Formula & Space group & Functional & V/N [A^3/atom] \\
\hline
monoclinic Au$_{2}$Ir$_{2}$Te$_{5}$ & Pm, monoclinic & r²SCAN+rVV10 & 23.8 \\
rhombohedral La$_{2}$Pd$_{3}$Ge & R$\bar{3}$m, rhombohedral & r²SCAN & 20.0 \\
Zr2AgSi & I4/mcm & r²SCAN & 19.2 \\
trigonal LaMnFeCrN$_{4}$ & P3$_{2}$, trigonal & r²SCAN & 12.8 \\